r2SCAN meta-GGA gives the Ag₂NiSn(100) surface in P4/nmm, #129 (8.4 Å film) a density of states within about 0.2 eV of the Fermi level of 0.422 states/eV per atom.

DFT (PBEsol) gives a film, in (101̄0) orientation, of ordered Ta₀.₅Nb₀.₅N (about 10 Å thick, with C for the outermost N) a density of states within about 0.2 eV of the Fermi level of 0.376 states/eV per atom.

DFT (PBEsol) predicts that the (10-10) surface of Ta2NbN3 in P-62m (18.0 Å film) has a density of states within about 0.2 eV of the Fermi level of 0.311 states/eV per atom.

DFT-LDA gives a (110) film of HfRu (about 11 Å thick) a density of states within about 0.2 eV of the Fermi level of 0.598 states/eV per atom.

DFT (PBE) predicts that the TaWN₂(112̄0) surface in P6̄m2, #187 (4.4 Å film) has a density of states within about 0.2 eV of the Fermi level of 0.878 states/eV per atom.

DFT (PBE) predicts that the MnP-type chromium phosphide(100) surface (8.0 Å film) (remark: doubtful) has a density of states within about 0.2 eV of the Fermi level of 0.845 states/eV per atom and a largest spin moment on one atom of 1.484 μB.

DFT (PBEsol) predicts that the HfPtSi₂(010) surface in Pmc2₁, #26 (20.4 Å film) has a density of states within about 0.2 eV of the Fermi level of 0.541 states/eV per atom.

DFT (PBEsol) predicts that the hcp aluminum(101̄0) surface in P6₃/mmc, #194 (14.8 Å film) (remark: doubtful) has a density of states within about 0.2 eV of the Fermi level of 0.457 states/eV per atom.

DFT (PBE) gives the ordered PdGe₀.₅Si₀.₅(100) surface in Pmma, #51 (7.3 Å film) a density of states within about 0.2 eV of the Fermi level of 0.375 states/eV per atom.

vdW-DF-cx predicts that a 2D sheet of 2H-tantalum disulfide in P6₃/mmc, #194 (3 layers) has a density of states within about 0.2 eV of the Fermi level of 0.755 states/eV per atom.

r2SCAN meta-GGA predicts that the Hf₂CSi(100) surface in Imm2, #44 (4.6 Å film) has a density of states within about 0.2 eV of the Fermi level of 0.647 states/eV per atom.

DFT (PBE) gives the NbGeCSi(112̄0) surface in P3m1, #156 (7.3 Å film) (remark: doubtful) a density of states within about 0.2 eV of the Fermi level of 0.358 states/eV per atom.

DFT (PBEsol) predicts that the Co₂NiSi₆(100) surface in Immm, #71 (7.5 Å film) has a density of states within about 0.2 eV of the Fermi level of 0.515 states/eV per atom.

r2SCAN+D4 predicts that arsenic in Cmce, #64 has a density of states within about 0.2 eV of the Fermi level of 0.013 states/eV per atom.

DFT (PBEsol) predicts that the SnIn(010) surface in C2/m, #12 (11.8 Å film) (remark: doubtful) has a density of states within about 0.2 eV of the Fermi level of 0.448 states/eV per atom.

DFT (PBE) gives TiSn2Se6 in C2/m a density of states within about 0.2 eV of the Fermi level of 0.290 states/eV per atom.

DFT (PBE) gives the TiRu₂Al(110) surface in P4/mmm, #123 (10.7 Å film) a density of states within about 0.2 eV of the Fermi level of 0.672 states/eV per atom.

DFT (PBE) predicts that the (10-10) surface of 1T-NiTe2 in P-3m1 (16.6 Å film) has a density of states within about 0.2 eV of the Fermi level of 0.529 states/eV per atom.

r2SCAN+SOC gives the CsCl-type LiHg(110) surface in Pm3̄m, #221 (11.5 Å film) a density of states within about 0.2 eV of the Fermi level of 0.372 states/eV per atom.

DFT (PBEsol) predicts that the TaIrSi(010) surface in Pnma, #62 (5.7 Å film) has a density of states within about 0.2 eV of the Fermi level of 0.685 states/eV per atom.

optB86b-vdW predicts that a film, in (001) orientation, of NiCu₆ (about 8 Å thick ({311} on the underlying cubic axes), with Au for the outermost Cu) has a density of states within about 0.2 eV of the Fermi level of 0.387 states/eV per atom.

WC gives the zinc-blende gallium bismuthide(110) surface in F4̄3m, #216 (11.4 Å film) (remark: doubtful) a density of states within about 0.2 eV of the Fermi level of 0.048 states/eV per atom.

DFT (PBE) gives palladium a density of states within about 0.2 eV of the Fermi level of 2.155 states/eV per atom and a mean Fermi velocity of 2.924 10⁵ m/s.

DFT (PBEsol) gives the (001) surface of MoPt2-type VPt2 in Immm (4.2 Å film) a density of states within about 0.2 eV of the Fermi level of 1.876 states/eV per atom.